Simulation summary

Formula	Space group	Case	Method	Remark	Result
VIr	C2/m	-	LDA	-	electronic DOS in a window of about ±0.4 eV centered on the Fermi energy 1.095 states/eV per atom
NbSnS₄	P2/m	-	r2SCAN+D3(BJ)	-	electronic DOS in a window of about ±0.4 eV centered on the Fermi energy 0.359 states/eV per atom; maximum phonon frequency at Γ (simulation cell) 340.8 cm^-1
Zn₉Al₂Ga	P1̄	-	vdW-DF3-opt1	-	electronic DOS in a window of about ±0.4 eV centered on the Fermi energy 0.279 states/eV per atom
HfPd₂	Fmmm	-	r2SCAN	-	electronic DOS in a window of about ±0.4 eV centered on the Fermi energy 0.511 states/eV per atom
WPO₄	Amm2	-	HSE12s	-	electronic DOS in a window of about ±0.4 eV centered on the Fermi energy 0.250 states/eV per atom
Co₂RhNi₃Mg₆	Immm	ε_biax = +2% in the (001) plane	BLYP	-	electronic DOS in a window of about ±0.4 eV centered on the Fermi energy 1.037 states/eV per atom; energy relative to the unstrained structure 6.293 meV atom⁻¹; average of the two in-plane principal stresses (tension taken as positive) 3.358 GPa
TiTaCN	P31m	in the VTaCN lattice	HSEsol	-	electronic DOS in a window of about ±0.4 eV centered on the Fermi energy 0.279 states/eV per atom
Ag₇AuSn₂Sb₂	Fmm2	-	rMS-RPBEl	-	electronic DOS in a window of about ±0.4 eV centered on the Fermi energy 0.312 states/eV per atom
TiMo3Si2C6	P3m1	-1.5% uniaxial strain along [0001]	PBEsol	-	electronic DOS in a window of about ±0.4 eV centered on the Fermi energy 0.433 states/eV per atom; energy relative to the unstrained structure 2.503 meV atom⁻¹; longitudinal stress in uniaxial tension (+) or compression (−) -4.617 GPa
InBiSbTe	P1̄	-	LDA (VWN)	-	electronic DOS in a window of about ±0.4 eV centered on the Fermi energy 0.366 states/eV per atom
Ta₂Nb₂Pt	Cm	-	PBEsol	-	electronic DOS in a window of about ±0.4 eV centered on the Fermi energy 0.847 states/eV per atom; G_H 77.33 GPa; E_VRH 207.4 GPa; maximum phonon frequency at Γ (simulation cell) 220.2 cm^-1; energy of mixing ΔE_mix (reference states: Nb₄Pt and Ta₄Pt, both in space group C2/m) -0.408 meV atom⁻¹; Hill-averaged Poisson ratio 0.341
MoRu₂Si	P4/mmm	-	MS-PBEl	-	electronic DOS in a window of about ±0.4 eV centered on the Fermi energy 0.564 states/eV per atom
IrC2	Immm	-	PBEsol	-	electronic DOS in a window of about ±0.4 eV centered on the Fermi energy 0.349 states/eV per atom; maximum phonon frequency at Γ (simulation cell) 1495 cm^-1
Zr₆Ta₃Ir₂Rh	Cmmm	ε_biax = +0.75% in the (100) plane	HSE06	-	electronic DOS in a window of about ±0.4 eV centered on the Fermi energy 0.642 states/eV per atom; energy relative to the unstrained structure 1.756 meV atom⁻¹; average of the two in-plane principal stresses (tension taken as positive) 1.980 GPa
ZrNiSi2	P4mm	-	r2SCAN	-	electronic DOS in a window of about ±0.4 eV centered on the Fermi energy 0.350 states/eV per atom
Cs2PbClI5	I4mm	-	PBEsol	-	electronic DOS in a window of about ±0.4 eV centered on the Fermi energy 0.568 states/eV per atom; maximum phonon frequency at Γ (simulation cell) 212.3 cm^-1
ScTiRe₄	F4̄3m	-	SOGGA	-	electronic DOS in a window of about ±0.4 eV centered on the Fermi energy 0.902 states/eV per atom
ordered Sn₀.₄Si₀.₂Ge₀.₄	R3m	-	r2SCAN+SOC	-	electronic DOS in a window of about ±0.4 eV centered on the Fermi energy 0.044 states/eV per atom; energy of mixing ΔE_mix (reference states: Sn₂Si₃ and Sn₂Ge₃, both in space group R3m) 1.452 meV atom⁻¹
Sc₆In₂GaS₃	C2/m	-	LDA	-	electronic DOS in a window of about ±0.4 eV centered on the Fermi energy 0.509 states/eV per atom
Ti₂Ge₂O₇	C2/m	in the Ti₂Si₂O₇ lattice	LDA	-	electronic DOS in a window of about ±0.4 eV centered on the Fermi energy 0.504 states/eV per atom; spin polarisation near the Fermi level 71.55 %; maximum local spin moment 0.824 Bohr magnetons
Hf4TaW3Si4	I-42m	-2.25% biaxial strain in the (001) plane	LDA	doubtful	electronic DOS in a window of about ±0.4 eV centered on the Fermi energy 0.454 states/eV per atom
Sr₂Ca₂Ru₄SiGe₃	I4mm	+2.4% biaxial strain in (001), no Poisson relaxation	r2SCAN+SOC	-	electronic DOS in a window of about ±0.4 eV centered on the Fermi energy 0.364 states/eV per atom; energy relative to the unstrained structure 16.07 meV atom⁻¹; average of the two in-plane principal stresses (tension taken as positive) 4.695 GPa
Ga7N3Sb2As2	P1	-	LDA	-	electronic DOS in a window of about ±0.4 eV centered on the Fermi energy 0.125 states/eV per atom
Nb₄Ni₄Si₃Ge	I4mm	-	PBEsol	-	electronic DOS in a window of about ±0.4 eV centered on the Fermi energy 0.695 states/eV per atom; G_H 104.4 GPa; E_VRH 269.6 GPa; maximum phonon frequency at Γ (simulation cell) 406.9 cm^-1; energy of mixing ΔE_mix (reference states: NbNiSi and NbNiGe, both in space group P4/nmm) 1.427 meV atom⁻¹; Hill-averaged Poisson ratio 0.291
CaYAu₂Li₂	Cm	-	optB86b-vdW	-	electronic DOS in a window of about ±0.4 eV centered on the Fermi energy 0.611 states/eV per atom
AgPdSn	Amm2	-	r2SCAN	-	electronic DOS in a window of about ±0.4 eV centered on the Fermi energy 0.299 states/eV per atom; direction-averaged ω_p 6.352 eV; directionally averaged resistivity–mean free path product 12.93 10⁻¹⁶ Ω m²
MnAg2AuS4	I-42m	-	LDA	-	electronic DOS in a window of about ±0.4 eV centered on the Fermi energy 0.500 states/eV per atom; spin polarisation near the Fermi level 25.88 %; maximum local spin moment 1.655 Bohr magnetons
Cu₂CdGeSe₂Te₂	Fmm2	-	optPBE-vdW	-	electronic DOS in a window of about ±0.4 eV centered on the Fermi energy 0.201 states/eV per atom
TiMo₃S₆Te₂	P3m1	ε_biax = -1.5% in the (0001) plane	LDA	-	electronic DOS in a window of about ±0.4 eV centered on the Fermi energy 0.175 states/eV per atom; energy relative to the unstrained structure 6.685 meV atom⁻¹; average of the two in-plane principal stresses (tension taken as positive) -3.958 GPa
V3ReW2P6	P-31m	-	r2SCAN	-	electronic DOS in a window of about ±0.4 eV centered on the Fermi energy 0.423 states/eV per atom; maximum phonon frequency at Γ (simulation cell) 452.5 cm^-1; energy of mixing ΔE_mix (reference states: VWP₂ and VReP₂, both in space group P3̄m1) -8.580 meV atom⁻¹
ordered FeSn₀.₅Si₁.₅	I4mm	-	LAK	-	electronic DOS in a window of about ±0.4 eV centered on the Fermi energy 0.410 states/eV per atom; spin polarisation near the Fermi level -24.88 %; maximum local spin moment 1.385 Bohr magnetons
Cu5Au	P2/m	-	r2SCAN	-	electronic DOS in a window of about ±0.4 eV centered on the Fermi energy 0.290 states/eV per atom